Formula	Space group	System	Theory	Remark	Result
SrSc2In3	P4/mmm	neutral Sc vacancy, 24-atom cell, from the pure elements	r2SCAN	-	defect formation energy 1.06 eV
CoAl2S4	I4_1/amd, tetragonal	S-site As (As(S)), 1 in 16	OFR2	not the ground state; doubtful: the moment doesn't fit the electron count, so bands are partly filled on this k-mesh	computed energy separation between the highest filled and lowest empty states 0.000 eV
YbRu2Si2	I4/mmm, tetragonal	neutral Yb-site vacancy (V(Yb)), 25-atom cell, from the pure elements	MACE-MPA-0 (machine-learned potential)	-	defect formation energy 4.03 eV
Ga2AlAs2Sb	Pm	neutral Al vacancy (next to 3 As and 1 Sb), 24-atom cell	WC	-	computed maximum bandgap in the neighbourhood of the Fermi energy 0.207 eV; computed energy separation between the highest filled and lowest empty states 0.000 eV
NbPd2	Immm	(010) surface, 7.8 Å film	HSE03	doubtful: it includes the strain energy of another functional's geometry	specific surface energy 2.39 J/m²
TaRh2Zn	I4/mmm	(100) surface, 8.1 Å film	BLYP	-	vacuum work function 4.30 eV
InBSb2	P3m1	(11-20) surface, 6.1 Å film	HSE06	-	computed band gap Eg 0.40 eV
InSiTe3	C2/m, monoclinic	-	r2SCAN+D3(BJ)	-	average electron effective mass 0.52 m0